Q: What does DFT-PBE give for LuYAl2O6 (space group R32) (-1% biaxial strain in the (0001) plane)?
A: The lattice constant a is 5.227 Å, the lattice constant c is 12.75 Å, the density is 6.836 g/cm³, the mean distance to the nearest neighbour is 1.952 Å, the shortest distance from Lu to its first shell of neighbours is 2.171 Å and the longest distance from Lu to its first shell of neighbours is 2.171 Å.

Task: estimate the DFT-PBEsol result for La₂AlInGeSi (space group Imm2, no. 44) (uniaxial strain ∥ [100]: -1.5%).
Answer: lattice constant a 4.242 Å, lattice constant b 4.424 Å, lattice constant c 15.10 Å, density 6.099 g/cm³, mean distance to the nearest neighbour 2.726 Å and shortest distance from Al to its first shell of neighbours 2.424 Å

Q: What does DFT-PBE give for Sr₂RuNbO₆ (space group P4/mmm, no. 123) (uniaxial strain ∥ [110]: +2%)?
A: The lattice constant a is 4.054 Å, the lattice constant c is 7.955 Å, the density is 5.910 g/cm³, the mean distance to the nearest neighbour is 2.142 Å, the shortest distance from Sr to its first shell of neighbours is 2.717 Å and the longest distance from Sr to its first shell of neighbours is 2.969 Å.

Task: estimate the DFT-PBEsol result for CaGaN (space group P4/nmm) (-0.8% biaxial strain in the (001) plane).
Answer: lattice constant a 3.510 Å, lattice constant c 7.489 Å, density 4.456 g/cm³, mean distance to the nearest neighbour 2.032 Å, shortest distance from N to its first shell of neighbours 1.846 Å and longest distance from N to its first shell of neighbours 1.846 Å
Experiment gives unstrained CaGaN (Z phase, filled θ-CuTi type, P4/nmm) a = 3.57, c = 7.558 Å. Experiment gives unstrained CaGaN (phase not stated) a density of 4.29 g/cm³ (tetragonal).

Q: What does DFT-PBE give for Li₈CoO₆ (space group P6₃cm, no. 185)?
A: The lattice constant a is 5.489 Å, the lattice constant c is 10.89 Å, the density is 2.459 g/cm³, the mean distance to the nearest neighbour is 1.904 Å, the shortest distance from O to its first shell of neighbours is 1.748 Å and the longest distance from O to its first shell of neighbours is 2.159 Å.

Task: estimate the PBE+U result for K₃VSi₂O₇ (space group Cmcm, no. 63).
Answer: lattice constant a 5.615 Å, lattice constant b 9.688 Å and lattice constant c 13.65 Å

Task: estimate the DFT-PBEsol result for CaMgGe (space group F4̄3m, no. 216).
Answer: lattice constant a 6.712 Å, density 3.009 g/cm³, mean distance to the nearest neighbour 2.906 Å, shortest distance from Mg to its first shell of neighbours 2.906 Å and longest distance from Mg to its first shell of neighbours 2.906 Å

Q: What does PBE+D3(BJ) give for ZnSnO2 (space group P4mm)?
A: The lattice constant a is 3.888 Å, the lattice constant c is 4.439 Å, the density is 5.348 g/cm³ and the mean distance to the nearest neighbour is 2.075 Å.